DFT results

Compound  Space group  Theory  Net magnetic moment [μB/atom]
monoclinic B₅CN  C2  r²SCAN  0.0
tetragonal barium tin tetrafluoride  -  HSE06+D3  0.0
orthorhombic thallium monofluoride  Pbcm  r2SCAN+rVV10  0.0
monoclinic Cs₂NaAsO₄  P2₁/m  r²SCAN  0.0